Task: estimate the r2SCAN meta-GGA result for Ca3Al2As4 (C2/c) (species: As).
Answer: energy of the decomposition reaction yielding solid As 1.46 eV per As atom and mass of arsenic liberated in step 1 relative to initial sample mass 15.8 %